* Se3Ti2 (No. 167): r²SCAN average Ti Bader charge 1.59 e, average Se Bader charge -1.06 e
* Cl6NaTl2V (No. 12): r2SCAN+U+rVV10 average Na Bader charge 0.87 e, average Tl Bader charge 0.79 e, average V Bader charge 1.77 e, average Cl Bader charge -0.70 e
* CoScZn2 (No. 63): r²SCAN average Sc Bader charge 1.51 e, average Co Bader charge -0.82 e, average Zn Bader charge -0.34 e
* Ba3Si2Zn (No. 14): r²SCAN average Ba Bader charge 1.23 e, average Zn Bader charge -0.52 e, average Si Bader charge -1.59 e
* NbPt6Y (No. 123): r²SCAN average Y Bader charge 1.81 e, average Nb Bader charge 1.75 e, average Pt Bader charge -0.59 e
* ZrCo2Si2 (I4/mmm): r²SCAN average Zr Bader charge 1.70 e, average Co Bader charge -0.70 e, average Si Bader charge -0.15 e
* S2SeY4Zn (No. 10): r²SCAN average Y Bader charge 1.70 e, average Zn Bader charge -1.91 e, average Se Bader charge -1.59 e, average S Bader charge -1.64 e
* AlKSb4 (No. 62): r2SCAN+rVV10 average K Bader charge 0.79 e, average Al Bader charge 1.72 e, average Sb Bader charge -0.63 e
* Rb3Co2H9 (P63/mmc): r²SCAN average Rb Bader charge 0.82 e, average Co Bader charge 0.50 e, average H Bader charge -0.38 e
* InPd6Zn (No. 123): r²SCAN average Pd Bader charge -0.24 e, average Zn Bader charge 0.57 e, average In Bader charge 0.86 e
* Ba2La3Te6 (No. 12): r2SCAN+rVV10 average Ba Bader charge 1.37 e, average La Bader charge 1.70 e, average Te Bader charge -1.30 e
* Ta3W (No. 8): r²SCAN average Ta Bader charge 0.25 e, average W Bader charge -0.74 e
* AlO9Sr3Ti2 (No. 164): r²SCAN average Sr Bader charge 1.62 e, average Al Bader charge 2.60 e, average Ti Bader charge 2.33 e, average O Bader charge -1.35 e
* NaO2Ru (No. 12): r²SCAN average Na Bader charge 0.87 e, average Ru Bader charge 1.43 e, average O Bader charge -1.15 e
* MnAsSe (P21/c): r²SCAN average Mn Bader charge 1.05 e, average As Bader charge -0.34 e, average Se Bader charge -0.71 e
* Cs3InO3 (No. 12): r2SCAN+rVV10 average Cs Bader charge 0.80 e, average In Bader charge 1.66 e, average O Bader charge -1.35 e